First-principles data

Within r²SCAN molecular dynamics, one impact of a neutral 25 eV F atom on substrate-free single-layer h-BN (normal incidence, on a line 0.71 Å from B and 0.73 Å from N, both at the top, slab at 0 K, depth measured down from the highest host atom, negative above it) (remark: one trajectory, not a mean) is found to have a kinetic energy of the slab (at 49.5 fs) of 7.98 eV, a kinetic energy of the slab (at 76.5 fs) of 12.55 eV, a kinetic energy of the slab (at 134.2 fs) of 10.44 eV, a kinetic energy of the slab (at 226.3 fs) of 9.51 eV, a kinetic energy of the slab (at 303.9 fs) of 11.91 eV and a kinetic energy of the slab (at 416.8 fs) of 7.43 eV.

Within r²SCAN molecular dynamics, one impact of a neutral 15 eV Ar atom on a-Si₃N₄ with F and NH (rearranged structure) (perpendicular incidence, target point 0.1 Å from the highest Si, line 0.69 Å from F lying 0.6 Å above the top and 0.10 Å from Si lying 0.8 Å below the top, substrate at 0 K, depth zero at the host's highest atom and negative above it) (remark: one trajectory, not a mean; a learned potential made the glass) is found to have a kinetic energy of the slab (at 58.3 fs) of 5.59 eV, a kinetic energy of the slab (at 88.3 fs) of 3.70 eV, a kinetic energy of the slab (at 110.8 fs) of 3.94 eV, a kinetic energy of the slab (at 131.8 fs) of 4.79 eV, a kinetic energy of the slab (at 173.8 fs) of 4.34 eV and a kinetic energy of the slab (at 194.8 fs) of 4.98 eV.

Within r²SCAN molecular dynamics, one impact of a neutral 25 eV Cl atom on Si(100)-2×1 fully covered by Br-Si-Si-Br dimers (at normal incidence onto a 0 K slab, aimed 0.1 Å from the highest Si, flight line 0.77 Å from Br (2.1 Å above the top) and 0.10 Å from Si (at the top), depth below the top host atom, heights above it negative) (remark: one trajectory, not a mean) is found to have a kinetic energy of the slab (at 180 fs) of 5.87 eV and a kinetic energy of the slab (at 600 fs) of 4.98 eV.

One impact of a neutral 15 eV Ar atom on pristine Ge(100) in the p(2×2) asymmetric-dimer structure (normal incidence, impact parameter 1.00 Å to Ge (1.6 Å below the top) and 1.57 Å to another Ge (3.0 Å below the top), slab at 0 K, depths below the host's highest atom, negative above it) was studied in r²SCAN molecular dynamics (remark: one trajectory, not a mean), where its kinetic energy of the slab (at 252.5 fs) equals 3.41 eV and its kinetic energy of the slab (at 546.5 fs) equals 3.04 eV.

One impact of a neutral 25 eV Ar atom on fluorinated monoclinic HfO2(-111), with 18.3 F per nm² (incident at 30° from the normal, on a line that passes 1.72 Å from F 1.0 Å above the top and 1.09 Å from Hf 0.5 Å below the top, slab at 0 K, depths below the host's highest atom, negative above it) was studied in r²SCAN molecular dynamics (remark: one trajectory, not a mean), where its kinetic energy of the slab (at 34.3 fs) equals 1.68 eV, its kinetic energy of the slab (at 40.3 fs) equals 3.25 eV, its kinetic energy of the slab (at 63.5 fs) equals 8.80 eV, its kinetic energy of the slab (at 95.8 fs) equals 7.91 eV, its kinetic energy of the slab (at 149.5 fs) equals 8.75 eV and its kinetic energy of the slab (at 185.5 fs) equals 9.86 eV.

One impact of a neutral 25 eV Ar atom on reconstructed F-terminated a-Al₂O₃ surface (at normal incidence onto a 0 K slab, aimed 0.1 Å from the highest Al, flight line 0.84 Å from F (1.3 Å above the top) and 0.10 Å from Al (at the top), depth below the top host atom, heights above it negative) was studied in r²SCAN molecular dynamics (remark: one trajectory, not a mean; a learned potential made the glass), where its kinetic energy of the slab (at 63.4 fs) equals 10.72 eV, its kinetic energy of the slab (at 91.9 fs) equals 9.73 eV, its kinetic energy of the slab (at 120.9 fs) equals 9.21 eV, its kinetic energy of the slab (at 146 fs) equals 8.78 eV, its kinetic energy of the slab (at 173.7 fs) equals 8.95 eV and its kinetic energy of the slab (at 215.4 fs) equals 9.01 eV.

Within r²SCAN molecular dynamics, one impact of a neutral 50 eV Ar atom on Mo(110) + 0.5 ML O (3-fold hollow, 2×1) (incident at 55° from the normal, on a line that passes 1.28 Å from O 1.1 Å above the top and 1.56 Å from Mo at the top, slab at 0 K, depths below the host's highest atom, negative above it) (remark: one trajectory, not a mean) is found to have a kinetic energy of the slab (at 0.8 fs) of 0.00 eV, a kinetic energy of the slab (at 5 fs) of 0.00 eV, a kinetic energy of the slab (at 9.2 fs) of 0.00 eV, a kinetic energy of the slab (at 13.4 fs) of 0.08 eV, a kinetic energy of the slab (at 17.7 fs) of 0.97 eV and a kinetic energy of the slab (at 22.1 fs) of 3.56 eV.

One impact of a neutral 25 eV H atom on single-layer WS₂ (along the surface normal, projectile path 0.49 Å from S at the top and 1.42 Å from W 1.6 Å down from the top, 0 K slab, depths from the highest atom of the host, negative above it) was studied in r²SCAN molecular dynamics (remark: the pseudopotentials make the closest collision's repulsion too low; one trajectory, not a mean), where its kinetic energy of the slab (at 6.1 fs) equals 1.10 eV, its kinetic energy of the slab (at 7.4 fs) equals 1.77 eV, its kinetic energy of the slab (at 12.5 fs) equals 6.82 eV, its kinetic energy of the slab (at 19.3 fs) equals 6.79 eV, its kinetic energy of the slab (at 26.6 fs) equals 4.50 eV and its kinetic energy of the slab (at 32.6 fs) equals 3.36 eV.